Simulation summary

Hg3Cd4MgS8 (space group P3m1), neutral Cd vacancy (site 2 of 4), 48-atom cell
functional: DSH
remark: doubtful: the moment doesn't fit the electron count, so bands are partly filled on this k-mesh
calculated largest energy gap near the Fermi level: 1.112 eV
calculated highest occupied to lowest unoccupied eigenvalue gap: 0.000 eV
net μ_spin per cell: 1 μ_B
maximum local spin moment: 0.455 μ_B

Ag2ScY3 (space group P4/mmm), (101)-oriented surface, 6.8 Å film
functional: mBEEF
remark: doubtful: it includes the strain energy of another functional's geometry
specific surface energy: 1.03 J/m2

Zn2Co2Cr (space group I4/mmm), neutral Zn vacancy, 25-atom cell, from the pure elements
functional: SevenNet-l3i5 (machine-learned potential)
E_f: 0.62 eV

Rb2Cd5As4 (space group Cmcm), Ag substituting for Cd (site 3 of 3), 1 in 20
functional: LDA
calculated highest occupied to lowest unoccupied eigenvalue gap: 0.000 eV

Ta5B2P (space group Fmmm), neutral Ta vacancy (9-fold site), 32-atom cell
functional: r²SCAN
electronic DOS in a window of about ±0.4 eV centered on the Fermi energy: 0.294 states/eV per atom

CdCa2Sb2 (space group Pnma), (100)-oriented surface, 10.7 Å film
functional: HSE
ionisation energy: 3.42 eV

potassium hydrogen selenite (space group P-1)
functional: r²SCAN
E_form: -1.29 eV atom⁻¹
measured: KHSeO3 (phase not stated): formation enthalpy = -1.3361 eV/atom (polycrystal, 298.15 K, solution calorimetry)

A15 V3Ge (space group Pm-3n), As substituting for Ge, 1 in 8
functional: GGA-PBEsol
electronic DOS in a window of about ±0.4 eV centered on the Fermi energy: 1.234 states/eV per atom

PtAuBi2 (space group R-3m)
functional: r²SCAN
a-axis length: 4.044 Å
lattice parameter c: 20.78 Å
mass density: 13.71 g/cm3
average nearest-neighbour interatomic distance: 2.861 Å
shortest interatomic distance d_min: 2.812 Å

AlInSc2N4 (space group P4/mmm), (110)-oriented surface, 11.1 Å film
functional: r²SCAN
ionisation energy: 3.98 eV

Pd2Si (space group P31m), W substituting for Pd (4-fold site), 1 in 18
functional: HSE
electronic DOS in a window of about ±0.4 eV centered on the Fermi energy: 0.263 states/eV per atom

CuNiS4 (space group C2/c), nanosheet, 1 layer
functional: TM
workfunction: 5.01 eV

BNbO4 (space group F-43m), F substituting for O, 1 in 16
functional: HSE
calculated largest energy gap near the Fermi level: 4.817 eV
calculated highest occupied to lowest unoccupied eigenvalue gap: 0.736 eV
net μ_spin per cell: 1 μ_B
maximum local spin moment: 0.239 μ_B

SnPb2ZnSe2S2 (space group P2_1/m)
functional: HSE
calculated bandgap energy: 0.84 eV

VTi3Ge4Si4 (space group C2), neutral Ge vacancy (next to 3 Ge, 2 Si, 2 Ti and 3 V), 36-atom cell, from the pure elements
functional: HSE
remark: doubtful: it includes the strain energy of another functional's geometry
E_f: 1.87 eV

Al2In3AsSb4 (space group I-4m2), (100)-oriented surface, 4.5 Å film
functional: GGA-PBEsol
conduction band minimum below the vacuum level: 4.30 eV